ZrMo<sub>2</sub>O<sub>5</sub> (space group P-1) by r2SCAN -> crystallographic density D<sub>x</sub> 6.34 g/cm^3, E<sub>hull</sub> (compound itself excluded from the hull) 87 meV atom⁻¹, cohesive energy E<sub>c</sub> 6.40 eV per atom, total density of states (TDOS) at E<sub>F</sub> 0.14 per eV per atom
Mo<sub>4</sub>O<sub>11</sub> (space group Pc) by r2SCAN+U -> crystallographic density D<sub>x</sub> 4.11 g/cm^3, E<sub>hull</sub> (compound itself excluded from the hull) 27 meV atom⁻¹
CuInGe2P4 (space group P-3m1) by r2SCAN+rVV10 -> crystallographic density D<sub>x</sub> 4.31 g/cm^3, E<sub>hull</sub> (compound itself excluded from the hull) 310 meV atom⁻¹, cohesive energy E<sub>c</sub> 3.52 eV per atom, total density of states (TDOS) at E<sub>F</sub> 0.48 per eV per atom
Pr<sub>2</sub>RhPt<sub>3</sub> (space group P6<sub>3</sub>/mmc) by r2SCAN -> crystallographic density D<sub>x</sub> 13.76 g/cm^3, E<sub>hull</sub> (compound itself excluded from the hull) 54 meV atom⁻¹, total density of states (TDOS) at E<sub>F</sub> 0.73 per eV per atom
MgB<sub>3</sub>N<sub>3</sub>Se (space group P-3) by r2SCAN -> crystallographic density D<sub>x</sub> 2.58 g/cm^3, E<sub>hull</sub> (compound itself excluded from the hull) 29 meV atom⁻¹, cohesive energy E<sub>c</sub> 6.02 eV per atom
Li<sub>2</sub>MgMn<sub>2</sub>O<sub>6</sub> (space group C222<sub>1</sub>) by r2SCAN -> crystallographic density D<sub>x</sub> 3.84 g/cm^3, cohesive energy E<sub>c</sub> 4.86 eV per atom
Mn<sub>4</sub>Ge (space group C2/m) by r2SCAN -> crystallographic density D<sub>x</sub> 6.42 g/cm^3, E<sub>hull</sub> (compound itself excluded from the hull) 143 meV atom⁻¹, cohesive energy E<sub>c</sub> 3.35 eV per atom, total density of states (TDOS) at E<sub>F</sub> 0.53 per eV per atom
Mn<sub>2</sub>Ni<sub>2</sub>GeTe (space group I-42d) by r2SCAN -> crystallographic density D<sub>x</sub> 7.39 g/cm^3, E<sub>hull</sub> (compound itself excluded from the hull) 109 meV atom⁻¹, cohesive energy E<sub>c</sub> 3.95 eV per atom, total density of states (TDOS) at E<sub>F</sub> 0.24 per eV per atom
LuZrO<sub>3</sub>F (space group Pc) by r2SCAN -> crystallographic density D<sub>x</sub> 7.66 g/cm^3, cohesive energy E<sub>c</sub> 7.13 eV per atom
RbSr<sub>2</sub>AsI<sub>2</sub> (space group Pmmn) by r2SCAN -> crystallographic density D<sub>x</sub> 4.09 g/cm^3, E<sub>hull</sub> (compound itself excluded from the hull) 62 meV atom⁻¹, cohesive energy E<sub>c</sub> 3.27 eV per atom
YMO (space group P6<sub>3</sub>cm) by r2SCAN+U -> crystallographic density D<sub>x</sub> 5.12 g/cm^3, E<sub>hull</sub> (compound itself excluded from the hull) -30 meV atom⁻¹; vs lab value: density = 5.14 g/cm³ (hexagonal, single crystal)
YIF<sub>8</sub> (space group P-1) by r2SCAN+rVV10 -> crystallographic density D<sub>x</sub> 4.35 g/cm^3, E<sub>hull</sub> (compound itself excluded from the hull) 29 meV atom⁻¹, cohesive energy E<sub>c</sub> 4.11 eV per atom
PtMoS<sub>4</sub> (space group P312) by r2SCAN+rVV10 -> crystallographic density D<sub>x</sub> 6.25 g/cm^3, E<sub>hull</sub> (compound itself excluded from the hull) 13 meV atom⁻¹, cohesive energy E<sub>c</sub> 4.78 eV per atom
Rb<sub>3</sub>PdO<sub>2</sub> (space group P4<sub>1</sub>2<sub>1</sub>2) by r2SCAN -> crystallographic density D<sub>x</sub> 4.40 g/cm^3, E<sub>hull</sub> (compound itself excluded from the hull) 8 meV atom⁻¹, cohesive energy E<sub>c</sub> 2.99 eV per atom
Zr<sub>2</sub>Te<sub>3</sub>F<sub>2</sub> (space group P2<sub>1</sub>/c) by r2SCAN+rVV10 -> crystallographic density D<sub>x</sub> 5.65 g/cm^3, E<sub>hull</sub> (compound itself excluded from the hull) 58 meV atom⁻¹, cohesive energy E<sub>c</sub> 5.12 eV per atom, total density of states (TDOS) at E<sub>F</sub> 0.12 per eV per atom
Ag2SiO3 (space group Cmc21) by r2SCAN+rVV10 -> crystallographic density D<sub>x</sub> 6.12 g/cm^3, E<sub>hull</sub> (compound itself excluded from the hull) 40 meV atom⁻¹, cohesive energy E<sub>c</sub> 4.85 eV per atom; vs lab value: Ag2SiO3 (orthorhombic, P212121): density = 6070 kg/m³
RhTaO<sub>4</sub> (space group I4<sub>1</sub>md) by r2SCAN -> crystallographic density D<sub>x</sub> 8.58 g/cm^3, E<sub>hull</sub> (compound itself excluded from the hull) 12 meV atom⁻¹, cohesive energy E<sub>c</sub> 6.28 eV per atom
Mn<sub>3</sub>CoSb<sub>5</sub> (space group P6<sub>3</sub>/mmc) by r2SCAN+rVV10 -> crystallographic density D<sub>x</sub> 6.94 g/cm^3, E<sub>hull</sub> (compound itself excluded from the hull) 273 meV atom⁻¹, cohesive energy E<sub>c</sub> 3.20 eV per atom, total density of states (TDOS) at E<sub>F</sub> 0.45 per eV per atom
BiGaO3 (space group P31) by r2SCAN -> crystallographic density D<sub>x</sub> 8.61 g/cm^3, E<sub>hull</sub> (compound itself excluded from the hull) 64 meV atom⁻¹, cohesive energy E<sub>c</sub> 4.37 eV per atom
ScGa<sub>4</sub>N<sub>5</sub> (space group Cmc2<sub>1</sub>) by r2SCAN -> crystallographic density D<sub>x</sub> 5.49 g/cm^3, E<sub>hull</sub> (compound itself excluded from the hull) 85 meV atom⁻¹, cohesive energy E<sub>c</sub> 4.81 eV per atom
Co<sub>2</sub>As<sub>2</sub>O<sub>5</sub> (space group P-1) by r2SCAN+U -> crystallographic density D<sub>x</sub> 4.76 g/cm^3
ZnRh<sub>2</sub>O<sub>5</sub> (space group P6<sub>3</sub>/mmc) by r2SCAN -> crystallographic density D<sub>x</sub> 6.11 g/cm^3, E<sub>hull</sub> (compound itself excluded from the hull) 238 meV atom⁻¹, cohesive energy E<sub>c</sub> 4.21 eV per atom, total density of states (TDOS) at E<sub>F</sub> 0.48 per eV per atom
RbLiFe2O4 (space group Pna21) by r2SCAN+U -> crystallographic density D<sub>x</sub> 3.67 g/cm^3, E<sub>hull</sub> (compound itself excluded from the hull) 46 meV atom⁻¹
Ag<sub>2</sub>ZrGa (space group Pmma) by r2SCAN -> crystallographic density D<sub>x</sub> 8.55 g/cm^3, E<sub>hull</sub> (compound itself excluded from the hull) 29 meV atom⁻¹, cohesive energy E<sub>c</sub> 3.90 eV per atom, total density of states (TDOS) at E<sub>F</sub> 0.41 per eV per atom
HfRuTaO<sub>7</sub> (space group P2<sub>1</sub>/c) by r2SCAN+rVV10 -> crystallographic density D<sub>x</sub> 9.21 g/cm^3, E<sub>hull</sub> (compound itself excluded from the hull) 21 meV atom⁻¹, cohesive energy E<sub>c</sub> 6.78 eV per atom
Ag<sub>4</sub>MoO<sub>4</sub> (space group P2<sub>1</sub>/c), no spin by r2SCAN -> crystallographic density D<sub>x</sub> 7.50 g/cm^3, cohesive energy E<sub>c</sub> 4.16 eV per atom, total density of states (TDOS) at E<sub>F</sub> 0.068 per eV per atom
InAl<sub>3</sub>O<sub>6</sub> (space group P-1) by r2SCAN -> crystallographic density D<sub>x</sub> 4.59 g/cm^3, E<sub>hull</sub> (compound itself excluded from the hull) 70 meV atom⁻¹, cohesive energy E<sub>c</sub> 5.90 eV per atom
Ba3Ni3As4 (space group C2/m) by r2SCAN -> crystallographic density D<sub>x</sub> 5.97 g/cm^3, E<sub>hull</sub> (compound itself excluded from the hull) 20 meV atom⁻¹, cohesive energy E<sub>c</sub> 4.04 eV per atom, total density of states (TDOS) at E<sub>F</sub> 0.40 per eV per atom
ZnInTe (space group Amm2) by r2SCAN+rVV10 -> crystallographic density D<sub>x</sub> 6.18 g/cm^3, E<sub>hull</sub> (compound itself excluded from the hull) 20 meV atom⁻¹, cohesive energy E<sub>c</sub> 2.61 eV per atom, total density of states (TDOS) at E<sub>F</sub> 0.15 per eV per atom
YCF7 (space group P21) by r2SCAN+rVV10 -> crystallographic density D<sub>x</sub> 3.28 g/cm^3, E<sub>hull</sub> (compound itself excluded from the hull) 105 meV atom⁻¹, cohesive energy E<sub>c</sub> 5.07 eV per atom
Zn2Ga3Ge5 (space group P-3m1) by r2SCAN -> crystallographic density D<sub>x</sub> 5.55 g/cm^3, E<sub>hull</sub> (compound itself excluded from the hull) 17 meV atom⁻¹, cohesive energy E<sub>c</sub> 3.07 eV per atom, total density of states (TDOS) at E<sub>F</sub> 0.13 per eV per atom
K<sub>2</sub>ReCl<sub>2</sub>F<sub>4</sub> (space group P-1) by r2SCAN+rVV10 -> crystallographic density D<sub>x</sub> 3.92 g/cm^3, E<sub>hull</sub> (compound itself excluded from the hull) 29 meV atom⁻¹, cohesive energy E<sub>c</sub> 4.16 eV per atom